Computed values

Compound & Symmetry & Case & experiment & Functional & Remark & Result \\
\hline
rhombohedral LaGaO$_{3}$ & R$\bar{3}$c & chromium replacing gallium (Cr$_\text{Ga}$), site fraction 1/8 & - & DFT-HSE06 & - & lattice constant a 5.526 Å; lattice constant c 13.31 Å; mean distance from the doped site to its 6 nearest neighbours 1.975 Å; change in volume per atom -0.080 % \\
Ga1 In3 S3 Se3 & R3 & - & - & DFT-r2SCAN & - & lattice constant a 6.660 Å; lattice constant c 17.92 Å \\
Co4 Ge2 Hf3 Si2 & C2/m & yttrium replacing hafnium (Y$_\text{Hf}$) (6-fold site), site fraction 1/9 & - & LDA (VWN) & - & density of states within about 0.4 eV of the Fermi level 0.663 states/eV per atom \\
Ir1 La1 Pd1 & Imma & - & - & DFT (LDA) & - & density of states within about 0.4 eV of the Fermi level 0.687 states/eV per atom \\
RbCa2Cl5 & Immm & - & - & DFT-HSE06 & - & calculated smallest direct gap 6.149 eV \\
Nb1 Pd12 Sc2 Ta1 & I4/mmm & - & - & DFT-PBEsol & - & formation energy -0.69 eV/atom \\
Ti4SnTe8 & F-43m & (001) surface, 5.6 Å film & - & DFT-HSE06 & doubtful: it includes the strain energy of another functional's geometry & surface energy 0.13 J/m2 \\
Fe1 Mn4 Ni5 & C2/m & (110) surface plane, film thickness 7.7 Å & - & HSEsol & - & work function 3.89 eV \\
hexagonal close-packed Ba & - & (0001) surface plane, film thickness 14.2 Å & Ba (bcc, Im-3m): work function = 2.5 eV (photoelectric) & DFT-HSE06 & - & work function 2.29 eV \\
titanite-type CaGe$_{2}$O$_{5}$ & C2/c & zinc replacing germanium (Zn$_\text{Ge}$) (6-fold site), site fraction 1/8 & - & PBEsol+D3 & doubtful: it includes the strain energy of another functional's geometry & substitution energy 4.31 eV \\
Al4 Pt2 Ru1 & R$\bar{3}$m & - & - & r²SCAN+rVV10 & - & calculated band gap 0.00 eV \\
LaCuRhGe2 & I-4m2 & (100) surface, 8.4 Å film & - & HSE03 & - & calculated band gap 0.00 eV \\
Pd3Al & I4/mcm & Ge substituting for Al, 1 in 8 & - & PET-OMat-S (machine-learned potential) & - & substitution energy 0.78 eV \\
TaNbN2 & P321 & As substituting for N (next to 2 Nb and 3 Ta), 1 in 18 & - & DFT-r2SCAN & - & substitution energy 5.80 eV \\
La1 Si3 Sr1 & Cmcm & - & - & PET-MAD-S 1.6 (machine-learned potential) & - & formation energy -0.64 eV/atom \\
Ca1 Ni1 O3 & R$\bar{3}$c & (11$\bar{2}$0) surface plane, film thickness 5.3 Å & - & r²SCAN+rVV10 & doubtful: it includes the strain energy of another functional's geometry & surface energy 1.23 J/m2 \\
Bi1 Cu1 Yb1 & P6$_{3}$mc & - & - & DFT-r2SCAN & doubtful & density of states within about 0.2 eV of the Fermi level 0.819 states/eV per atom \\
Th2Al2C3 & Pnnm & - & - & PET-MAD-S 1.6 (machine-learned potential) & - & formation energy -0.49 eV/atom \\
Al2 Ba3 Ge2 & Immm & (100) surface plane, film thickness 6.5 Å & - & DFT-r2SCAN & - & density of states within about 0.2 eV of the Fermi level 0.628 states/eV per atom \\
Cu4 Nb5 Si4 & I4/m & - & - & DFT-PBEsol & - & density of states within about 0.4 eV of the Fermi level 0.338 states/eV per atom \\
Bi1 Ca1 I1 O2 & I4mm & (100) surface plane, film thickness 9.9 Å & - & DFT-r2SCAN & - & electron affinity 3.43 eV \\
delafossite PdCoO$_{2}$ & - & tellurium replacing cobalt (Te$_\text{Co}$), site fraction 1/7 & - & DFT-r2SCAN & - & density of states within about 0.4 eV of the Fermi level 0.403 states/eV per atom \\
Al1 Si2 Ta5 & Fmmm & tin replacing aluminum (Sn$_\text{Al}$), site fraction 1/4 & - & BLYP & doubtful: it includes the strain energy of another functional's geometry & substitution energy 1.41 eV \\
PdAu3Cu2In3 & P-62m & neutral Cu vacancy, 27-atom cell, from the pure elements & - & DFT-PBEsol & - & formation energy -0.05 eV \\